A (100)-oriented surface of Au4InSnSb2 in I4/mmm (11.3 Å thick layer) was studied in MS-B86bl (remark: doubtful: it includes the strain energy of another functional's geometry), where its γ_surf equals 0.37 J/m². Within PBEsol, a neutral barium-on-strontium antisite in Ba3Sr2Sb3 in P6_3/mcm (calculated in a cell of 32 atoms) is found to have a density of states within about 0.4 eV of the Fermi energy of 0.478 states/eV per atom. Within r2SCAN+rVV10, a neutral aluminum-on-cobalt antisite in Ti2Mn2Co2GaAl in P-4m2 (32-atom supercell, elemental reference states) (remark: doubtful) is found to have a formation enthalpy of 0.58 eV. A neutral vacancy on the gallium sublattice (site 2 of 2) in InGa2AlP4 in P1 (48-atom supercell, elemental reference states) was studied in PET-MAD-S 1.6 (machine-learned potential), where its formation enthalpy equals 4.46 eV. Within r2SCAN, TiMn2Ga3 in Cmmm (remark: doubtful; without LO-TO splitting) is found to have a highest phonon wavenumber at q = 0 (without LO–TO splitting) of 297 cm^-1. Bismuth on the antimony site (site 2 of 2) in In4Sb3Se in I-42m (substitution level 1/12) was studied in HSE06, where its substitutional energy equals 0.28 eV. Within r2SCAN+rVV10, Rb2PdBr4Cl2 in I4/mmm is found to have a mean atomic volume of 29.1 Å^3/atom. Within PBEsol, a (10-10)-oriented surface of Ti3TaSn2 in P-3m1 (8.1 Å thick layer) is found to have a work function of 4.24 eV. Within PET-OMat-S (machine-learned potential), a neutral arsenic-on-aluminum antisite (next to 1 As and 3 P) in In4Al4P3As5 in Cm (32-atom supercell, elemental reference states) is found to have a formation enthalpy of 2.17 eV. Within BLYP, TaCo5Al4 in P4/mmm (remark: doubtful: it includes the strain energy of another functional's geometry) is found to have a formation energy from the elements of -0.48 eV atom⁻¹. A (100)-oriented surface of YCoSi in P4/nmm (9.8 Å thick layer) was studied in PET-OMat-S (machine-learned potential), where its γ_surf equals 1.41 J/m². Li2ZnSiSe2Te2 in C2 was studied in PBEsol, where its unit-cell parameter a equals 13.35 angstrom, its lattice constant b equals 5.735 angstrom, its lattice parameter c equals 5.660 angstrom, its D_calc equals 4.346 g cm⁻³, its mean nearest-neighbor separation equals 2.426 angstrom and its conventional unit cell angle β equals 113.4 °. Within HSE06, a (11-20)-oriented surface of Co3PdNi2 in P-6m2 (7.6 Å thick layer) is found to have a density of states within about 0.2 eV of the Fermi energy of 0.214 states/eV per atom and a spin polarization near EF of 3.42 %. Within HSE06, a neutral vacancy on the aluminum sublattice in SrAl2As2 in P6_3/mmc (calculated in a cell of 40 atoms) is found to have a calculated energy gap between occupied and unoccupied states of 0.000 eV. A (10-10)-oriented surface of Ni2CuIn2 in P-3m1 (3.6 Å thick layer) was studied in LDA, where its work function equals 4.37 eV. A neutral vacancy on the niobium sublattice (site 3 of 3) in TiNb5C3 in R3 (36-atom supercell, elemental reference states) was studied in HSE06 (remark: doubtful: it includes the strain energy of another functional's geometry), where its formation enthalpy equals 5.67 eV.